{"compound": "gas-phase ligand exchange Cu(dmap)2 + BCl3 → Cu(dmap)Cl + BCl2OCH(CH2N(CH3)2)(CH3)", "system": "dmap: 1-dimethylamino-2-propoxide", "method": "ωB97M-V//ωB97X-D3(BJ)", "Eckart tunnelling factor κ at 100 °C for the highest TS": 1, "Eckart tunnelling factor κ at 200 °C for the highest TS": 1, "Eckart tunnelling factor κ at 300 °C for the highest TS": 1, "Eckart tunnelling factor κ at 400 °C for the highest TS": 1}
{"compound": "the gas-phase ligand exchange TaH(CH3)3Cl + SiH4 → TaH2(CH3)3 + SiH3Cl", "method": "ωB97M-V//ωB97X-D3(BJ)", "Eckart tunnelling factor κ at 100 °C for the highest TS": 1, "Eckart tunnelling factor κ at 200 °C for the highest TS": 1, "Eckart tunnelling factor κ at 300 °C for the highest TS": 1, "Eckart tunnelling factor κ at 400 °C for the highest TS": 1}
{"compound": "the gas-phase protolysis NiCp(NO) + N2H4 → Ni(NH2NH)(NO) + CpH", "method": "ωB97M-V//ωB97X-D3(BJ)", "remark": "spin-contaminated", "Eckart tunnelling factor κ at 100 °C for the highest TS": 1.2, "Eckart tunnelling factor κ at 200 °C for the highest TS": 1.1, "Eckart tunnelling factor κ at 300 °C for the highest TS": 1.1, "Eckart tunnelling factor κ at 400 °C for the highest TS": 1.1}
{"compound": "the gas-phase protolysis MoO(NH2)2Cl2 + NH3 → MoO(NH2)3Cl + HCl", "method": "ωB97M-V//ωB97X-D3(BJ)", "Eckart tunnelling factor κ at 100 °C for the highest TS": 1.1, "Eckart tunnelling factor κ at 200 °C for the highest TS": 1.1, "Eckart tunnelling factor κ at 300 °C for the highest TS": 1, "Eckart tunnelling factor κ at 400 °C for the highest TS": 1}
{"compound": "protonolysis reaction SiH3Br(g) + H2(g) → SiH4(g) + HBr(g)", "method": "ωB97M-V//ωB97X-D3(BJ)", "Eckart tunnelling factor κ at 100 °C for the highest TS": 1.6, "Eckart tunnelling factor κ at 200 °C for the highest TS": 1.3, "Eckart tunnelling factor κ at 300 °C for the highest TS": 1.2, "Eckart tunnelling factor κ at 400 °C for the highest TS": 1.2}
{"compound": "the gas-phase abstraction Rh(MeCp)(chd) + CH3 → Rh(cyclo[CH2CHCHCHCHCH])(MeCp) + CH4", "system": "chd: 1,3-cyclohexadiene", "method": "ωB97M-V//ωB97X-D3(BJ)", "Eckart tunnelling factor κ at 100 °C for the highest TS": 4.2, "Eckart tunnelling factor κ at 200 °C for the highest TS": 2.4, "Eckart tunnelling factor κ at 300 °C for the highest TS": 1.8, "Eckart tunnelling factor κ at 400 °C for the highest TS": 1.5}
{"compound": "the gas-phase protolysis RuF5 + HN(CH3)2 → Ru(N(CH3)2)F4 + HF", "method": "ωB97M-V//ωB97X-D3(BJ)", "tunneling correction κ (Eckart) for the highest-energy TS, quartet path, 100 °C": 1, "tunneling correction κ (Eckart) for the highest-energy TS, quartet path, 200 °C": 1, "tunneling correction κ (Eckart) for the highest-energy TS, quartet path, 300 °C": 1, "tunneling correction κ (Eckart) for the highest-energy TS, quartet path, 400 °C": 1}
{"compound": "the gas-phase protolysis Ti(NH2)2I2 + NH3 → Ti(NH2)3I + HI", "method": "ωB97M-V//ωB97X-D3(BJ)", "Eckart tunnelling factor κ at 100 °C for the highest TS": 1, "Eckart tunnelling factor κ at 200 °C for the highest TS": 1, "Eckart tunnelling factor κ at 300 °C for the highest TS": 1, "Eckart tunnelling factor κ at 400 °C for the highest TS": 1}
{"compound": "protolysis of Nb(N(CH3)2)5 by H2O2 in the gas phase, giving Nb(N(CH3)2)4(OOH) and HN(CH3)2", "method": "ωB97M-V//ωB97X-D3(BJ)", "Eckart tunnelling factor κ at 100 °C for the highest TS": 1, "Eckart tunnelling factor κ at 200 °C for the highest TS": 1, "Eckart tunnelling factor κ at 300 °C for the highest TS": 1, "Eckart tunnelling factor κ at 400 °C for the highest TS": 1}
{"compound": "reaction SiI(CH3)2(N(CH3)2)(g) + HI(g) → SiI2(CH3)(N(CH3)2)(g) + CH4(g)", "method": "ωB97M-V//ωB97X-D3(BJ)", "Eckart tunnelling factor κ at 100 °C for the highest TS": 1, "Eckart tunnelling factor κ at 200 °C for the highest TS": 1, "Eckart tunnelling factor κ at 300 °C for the highest TS": 1, "Eckart tunnelling factor κ at 400 °C for the highest TS": 1}
{"compound": "gas-phase protolysis Mo((CH3)3CN)2(N(CH3)2)2 + H2O2 → Mo((CH3)3CN)2(N(CH3)2)(OOH) + HN(CH3)2", "method": "ωB97M-V//ωB97X-D3(BJ)", "Eckart tunnelling factor κ at 100 °C for the highest TS": 1, "Eckart tunnelling factor κ at 200 °C for the highest TS": 1, "Eckart tunnelling factor κ at 300 °C for the highest TS": 1, "Eckart tunnelling factor κ at 400 °C for the highest TS": 1}
{"compound": "protonolysis reaction WF6(g) + PH3(g) → W(PH2)F5(g) + HF(g)", "method": "ωB97M-V//ωB97X-D3(BJ)", "Eckart tunnelling factor κ at 100 °C for the highest TS": 1.9, "Eckart tunnelling factor κ at 200 °C for the highest TS": 1.5, "Eckart tunnelling factor κ at 300 °C for the highest TS": 1.3, "Eckart tunnelling factor κ at 400 °C for the highest TS": 1.2}